DFT results

We ran DFT (r2SCAN) on Na$_{2}$TiO$_{2}$S in C2/c, #15 and found that its calculated band gap is 3.0 eV.
When CaTcO3 in Pnma is calculated with hybrid DFT (HSE06), the calculated band gap is 2.6 eV.
We ran hybrid DFT (HSE06) on LiSb$_{3}$O$_{8}$ in P2, #3 and found that its calculated band gap is 3.4 eV.
We ran DFT (r2SCAN) on Pt$_{3}$Ga in I4/mmm, #139 and found that its calculated band gap is 0.0 eV.
When ZnPdO$_{3}$ in R3c, #161 is calculated with vdW-DF-cx, the calculated band gap is 0.4 eV.
When MgPdGa$_{2}$ in Cmcm, #63 is calculated with DFT (r2SCAN), the calculated band gap is 0.0 eV.
We ran r²SCAN+U on magnesium orthosilicate in Fddd, #70 and found that its calculated band gap is 5.0 eV. Experiment gives Mg2SiO4 (forsterite, olivine, Pnma) a band gap of 8.8 eV (approximate).
We ran DFT (r2SCAN) on Sc$_{2}$Fe in I4/mmm, #139 and found that its calculated band gap is 0.0 eV.
When thallium tetrathiophosphate in I$\bar{4}$3m, #217 is calculated with hybrid DFT (HSE06), the calculated band gap is 2.4 eV. Experiment gives Tl3PS4 (Pnma) a band gap of 2.0 eV (from S K emission and absorption edges, error 0.2 eV, X-ray emission and absorption).
We ran DFT (r2SCAN) on Mn6B2H in I4/mcm and found that its calculated band gap is 0.0 eV.
We ran hybrid DFT (HSE06) on B$_{2}$AsP in I$\bar{4}$2d, #122 and found that its calculated band gap is 1.9 eV.
We ran hybrid DFT (HSE06) on LiSmO$_{2}$ in C2/m, #12 (remark: 4f levels left out) and found that its calculated band gap is 3.8 eV.
We ran r²SCAN0 on lithium tetrafluoroborate in I4$_{1}$/a, #88 and found that its calculated band gap is 12.3 eV.
We ran DFT (r2SCAN) on CuAu-ordered copper aluminum diselenide in P$\bar{4}$m2, #115 and found that its calculated band gap is 1.2 eV. Measurements on CuAlSe2 (I-42d) find a band gap of 2.67 eV (direct).
When Ra$_{2}$MgSi$_{2}$O$_{7}$ in P$\bar{4}$2$_{1}$m, #113 is calculated with DFT (r2SCAN), the calculated band gap is 4.6 eV.
We ran hybrid DFT (HSE06) on Li$_{2}$MnF$_{5}$ in C2/c, #15 and found that its calculated band gap is 4.2 eV.
When BaFe(SO$_{4}$)$_{2}$ in R$\bar{3}$, #148 is calculated with r²SCAN+U, the calculated band gap is 3.4 eV.
When CsVCl3 in P63/mmc is calculated with r²SCAN+U, the calculated band gap is 3.4 eV.
We ran DFT-PBE on SrLaMg$_{2}$ in Fm$\bar{3}$m, #225 and found that its calculated band gap is 0.0 eV.
We ran hybrid DFT (HSE06) on rubidium metaphosphate in Cc, #9 and found that its calculated band gap is 6.8 eV.
We ran DFT (r2SCAN) on Cs$_{2}$AgAlC$_{6}$ in Amm2, #38 and found that its calculated band gap is 3.5 eV.
We ran hybrid DFT (HSE06) on Hg$_{2}$S in Cmcm, #63 and found that its calculated band gap is 1.6 eV.
We ran DFT (r2SCAN) on Lu$_{4}$Cu$_{6}$S$_{9}$ in P$\bar{1}$, #2 and found that its calculated band gap is 1.4 eV.
We ran DFT (r2SCAN) on Ca$_{4}$NiPt$_{4}$Ag in Pmmm, #47 and found that its calculated band gap is 0.0 eV.